DFT results

At the PBEsol level, AuIn2Sn2Sb (R3m) (biaxially strained by +2.4% in the (0001) plane, cell otherwise fixed) (remark: doubtful) shows an energy relative to the unstrained cell of 9.782 meV/atom.
According to PBEsol, Y2Sc3N5 (C2/m) (biaxially strained by +1.5% in the (001) plane, cell otherwise fixed) has an energy relative to the unstrained cell of 7.677 meV/atom and a mean in-plane stress, positive in tension of 6.582 GPa.
At the GFN1-xTB (tight binding) level, Ga2Al2PAs3 (P-4m2) (+0.5% biaxial strain in the (001) plane) shows an energy relative to the unstrained cell of 0.313 meV/atom and a mean in-plane stress, positive in tension of 0.434 GPa.
According to MACE-MPA-0 (machine-learned potential), palmierite-type Sr3P2O8 (+1.6% (0001) biaxial strain) has an energy relative to the unstrained cell of 3.473 meV/atom and a mean in-plane stress, positive in tension of 2.565 GPa.
At the PBEsol level, InGa2P2As (Imm2) (uniaxially strained by +2.4% along [100], zero transverse strain) shows an energy relative to the unstrained cell of 5.027 meV/atom and a uniaxial stress, positive in tension of 3.032 GPa.
At the PBE+D3 level, ordered In0.5Ga0.5P0.25Sb0.75 (Amm2) (+1.6% (001) biaxial strain) shows an energy relative to the unstrained cell of 2.959 meV/atom and a mean in-plane stress, positive in tension of 1.049 GPa.
According to PET-OMat-S (machine-learned potential), VTiCN (R3m) (uniaxial strain ε = -1% along [1-100]) has an energy relative to the unstrained cell of 1.087 meV/atom and a uniaxial stress, positive in tension of -3.786 GPa.
According to PBE+D3(BJ), ordered W0.5Mo0.5S2 (P-6m2) (biaxially strained by +2% in the (0001) plane, cell otherwise fixed) has an energy relative to the unstrained cell of 11.89 meV/atom and a mean in-plane stress, positive in tension of 5.486 GPa.
According to PET-OMat-S (machine-learned potential), ordered Hf0.5Zr0.5O2 (Pmmn) (uniaxial strain ε = -0.8% along [001]) has an energy relative to the unstrained cell of 0.579 meV/atom and a uniaxial stress, positive in tension of -2.090 GPa.
According to PBEsol, Ba2CaWO6 (I4/m) (-4.5% biaxial strain in the (110) plane, other dimensions held) has an energy relative to the unstrained cell of 68.16 meV/atom and a mean in-plane stress, positive in tension of -18.55 GPa.
At the PET-OMAD-S (machine-learned potential) level, B2 LaZn (-3% (111) biaxial strain) shows an energy relative to the unstrained cell of 14.69 meV/atom and a mean in-plane stress, positive in tension of -3.261 GPa.
According to CHGNet 0.3.0 (machine-learned potential), orthorhombic platinum silicide (Pnma) (applied [001]–[100] shear of +3%) has an energy relative to the unstrained cell of 1.337 meV/atom and a shear stress of 0.948 GPa.
At the PBEsol level, Ge3Si (P63mc) (-2.4% biaxial strain in the (0001) plane, other dimensions held) shows an energy relative to the unstrained cell of 16.84 meV/atom and a mean in-plane stress, positive in tension of -5.318 GPa.
According to MACE-MPA-0 (machine-learned potential), ordered Hf0.25Zr0.5Ti0.25O2 (I-4) (uniaxial strain ε = +1% along [110]) has an energy relative to the unstrained cell of -0.426 meV/atom and a uniaxial stress, positive in tension of -1.048 GPa.
At the MEAM (force field) level, wurtzite AlN (P63mc) (-3% biaxial strain in the (11-20) plane) shows an energy relative to the unstrained cell of 10.36 meV/atom and a mean in-plane stress, positive in tension of -4.835 GPa.
According to PBE, ordered GaP0.25As0.75 (R3m) (-0.5% (0001) biaxial strain) has an energy relative to the unstrained cell of 0.641 meV/atom and a mean in-plane stress, positive in tension of -0.779 GPa.